monoclinic Ta6S, evaluated at temperature T = 300 K; r2SCAN meta-GGA (remark: metallic, and in good metals electrons carry most of the heat; the lattice part leaves out scattering by electrons, so may be too high); grain-interior phonon thermal conductivity parallel to a at 100 nm grain size: 3.8 W/mK; lattice thermal conductivity κL of an individual 100 nm crystallite along the b axis: 5.0 W/mK; c-axis κph within one 100 nm crystallite: 3.4 W/mK
lanthanum silver gallium sulfide La2AgGaS5 in Cmc21, evaluated at temperature T = 300 K; r2SCAN meta-GGA; grain-interior phonon thermal conductivity parallel to a at 100 nm grain size: 1.3 W/mK; lattice thermal conductivity κL of an individual 100 nm crystallite along the b axis: 0.48 W/mK; c-axis κph within one 100 nm crystallite: 0.61 W/mK
layered LiCrO2, evaluated at temperature T = 300 K; r2SCAN+U; grain-interior phonon thermal conductivity parallel to a at 100 nm grain size: 16 W/mK; lattice thermal conductivity κL of an individual 100 nm crystallite along the b axis: 16 W/mK; c-axis κph within one 100 nm crystallite: 4.3 W/mK
BaFe2(PO4)2 in P1, evaluated at temperature T = 600 K; r2SCAN+U; grain-interior phonon thermal conductivity parallel to a at 100 nm grain size: 1.8 W/mK; lattice thermal conductivity κL of an individual 100 nm crystallite along the b axis: 1.9 W/mK; c-axis κph within one 100 nm crystallite: 1.1 W/mK
GaAlF6 in R-3, at 300 K; r2SCAN meta-GGA; grain-interior phonon thermal conductivity parallel to a at 100 nm grain size: 8.2 W/mK; lattice thermal conductivity κL of an individual 100 nm crystallite along the b axis: 8.2 W/mK; c-axis κph within one 100 nm crystallite: 11 W/mK
CoTiTeO6 in P-31c, evaluated at temperature T = 300 K; r2SCAN+U; grain-interior phonon thermal conductivity parallel to a at 100 nm grain size: 4.9 W/mK; lattice thermal conductivity κL of an individual 100 nm crystallite along the b axis: 4.9 W/mK; c-axis κph within one 100 nm crystallite: 3.9 W/mK
europium zirconium sulfide EuZrS3 in Pnma, evaluated at temperature T = 600 K; r2SCAN meta-GGA; grain-interior phonon thermal conductivity parallel to a at 100 nm grain size: 1.1 W/mK; lattice thermal conductivity κL of an individual 100 nm crystallite along the b axis: 0.99 W/mK; c-axis κph within one 100 nm crystallite: 0.92 W/mK
magnesium vanadium oxide MgVO2 in R-3m, evaluated at temperature T = 300 K; r2SCAN+U; grain-interior phonon thermal conductivity parallel to a at 100 nm grain size: 21 W/mK; lattice thermal conductivity κL of an individual 100 nm crystallite along the b axis: 21 W/mK; c-axis κph within one 100 nm crystallite: 16 W/mK
Zn3As2O6 in Pbam, evaluated at temperature T = 300 K; r2SCAN meta-GGA; grain-interior phonon thermal conductivity parallel to a at 100 nm grain size: 1.5 W/mK; lattice thermal conductivity κL of an individual 100 nm crystallite along the b axis: 1.4 W/mK; c-axis κph within one 100 nm crystallite: 1.6 W/mK
tantalum germanide Ta3Ge in I-4, evaluated at temperature T = 600 K; r2SCAN meta-GGA (remark: metallic, and in good metals electrons carry most of the heat; the lattice part leaves out scattering by electrons, so may be too high); grain-interior phonon thermal conductivity parallel to a at 100 nm grain size: 1.6 W/mK; lattice thermal conductivity κL of an individual 100 nm crystallite along the b axis: 1.6 W/mK; c-axis κph within one 100 nm crystallite: 2.8 W/mK
VSbSe3 in Pnma, evaluated at temperature T = 600 K; r2SCAN+rVV10; grain-interior phonon thermal conductivity parallel to a at 100 nm grain size: 0.58 W/mK; lattice thermal conductivity κL of an individual 100 nm crystallite along the b axis: 2.2 W/mK; c-axis κph within one 100 nm crystallite: 0.36 W/mK
strontium platinum ruthenium oxide Sr2PtRuO6 in C2/m, evaluated at temperature T = 600 K; r2SCAN meta-GGA; grain-interior phonon thermal conductivity parallel to a at 100 nm grain size: 1.5 W/mK; lattice thermal conductivity κL of an individual 100 nm crystallite along the b axis: 2.3 W/mK; c-axis κph within one 100 nm crystallite: 2.6 W/mK